At the r2SCAN+rVV10 level, an inhibitor layer of 1,3-diisopropylimidazol-2-ylidene (bound by IiPr → IiPr*) on bare Cu(111) (1.48 nm² cell) (remark: this method missed its lab check on layers' densities and losses) shows a reaction energy per additional molecule on increasing the coverage from 0 to 0.7 nm⁻² of -2.29 eV, a reaction energy per additional molecule on increasing the coverage from 0.7 to 1.3 nm⁻² of -2.13 eV and a reaction energy per additional molecule on increasing the coverage from 1.3 to 2 nm⁻² of -0.71 eV. According to r2SCAN+rVV10, an inhibitor layer of hexamethyldisilazane (bound by SiMe3(NHSiMe3) + H* → SiC3H9* + SiC3H11N) on amorphous HfO2 with 6.7×10¹⁴ OH/cm² (1.19 nm² of surface per supercell) (remark: this method missed its lab check on layers' densities and losses; one patch of a glass that a learned potential made; this layer may not form) has a reaction energy per additional molecule on increasing the coverage from 0 to 0.8 nm⁻² of -0.84 eV, a reaction energy per additional molecule on increasing the coverage from 0.8 to 1.7 nm⁻² of -0.86 eV, a reaction energy per additional molecule on increasing the coverage from 1.7 to 2.5 nm⁻² of -0.55 eV and a reaction energy per additional molecule on increasing the coverage from 2.5 to 3.3 nm⁻² of -0.28 eV. At the r2SCAN+rVV10 on rev-vdW-DF2 geometries level, an ordered monolayer of the thiol C2H6S (R-SH → RS* + ½ H2, R = ethyl) on pristine (0001) facet of Ru (remark: not checked against measurements; a small difference, which magnifies errors) shows a grafting energy per additional molecule between grafting densities of 3.97 and 4.54 nm⁻² (negative = favourable) of -2.6 eV and a grafting energy per additional molecule between grafting densities of 4.54 and 5.29 nm⁻² (negative = favourable) of -2.0 eV. According to optB88-vdW//r2SCAN+rVV10, an inhibitor layer of 1-hexene (bound by BuCHCH2 → C6H11* + ½ H2) on clean (110) surface of tungsten (1.48 nm² of surface per supercell) (remark: r2SCAN+rVV10 missed its lab check on layers' densities and losses) has a reaction energy per additional molecule on increasing the coverage from 0 to 0.7 nm⁻² of -1.70 eV, a reaction energy per additional molecule on increasing the coverage from 0.7 to 1.3 nm⁻² of -1.79 eV, a reaction energy per additional molecule on increasing the coverage from 1.3 to 2 nm⁻² of -1.29 eV, a reaction energy per additional molecule on increasing the coverage from 2 to 2.7 nm⁻² of -1.88 eV, a reaction energy per additional molecule on increasing the coverage from 2.7 to 3.4 nm⁻² of -0.52 eV and a reaction energy per additional molecule on increasing the coverage from 3.4 to 4 nm⁻² of -0.12 eV.